Simulation summary

We ran DFT-r2SCAN on Lu2Ta3ReRu8OsSn5 (2-12) [P1] and found that its surface energy is 2.14 J m⁻².